r2SCAN+rVV10 predicts that the reaction GaCl(g) → GaCl* (adsorption of a growth species) on bare InP (110) surface (in-plane supercell area of 1.47 nm²) (remark: not checked against measurements) has an adsorption energy (negative if bound) of -1.56 eV. rev-vdW-DF2 on r2SCAN+rVV10 geometries gives one H2 molecule on free-standing monolayer h-BN with a four-atom hole (one N and its three neighbours) whose 6 rim atoms are replaced by O (remark: r2SCAN+rVV10 missed its lab check on the few such cases measured) an adsorption energy at the physisorption minimum (negative for binding) of -0.076 eV.